First-principles data

a free-standing (001) film of 6 cation layers cut from polar orthorhombic (Pca21) HfO2, polar axis c, with 1 × (O replaced by 2 F) on each face per 26 Å² cell, faces named by its polarization as cut; HSE06 on r2SCAN+rVV10 geometries (remark: not checked against measurements; the film left that phase as it relaxed, and what it became depends on the search); slab excess energy over the bulk crystal and isolated HF and H2O at 0 K, divided by the combined area of both faces: -0.226 J/m2; total energy referenced to the monoclinic (P21/c) bulk crystal and isolated HF and H2O at T = 0 K: 10.8 meV per cation; E_vac(P+ face) − E_vac(P− face): 0.00 eV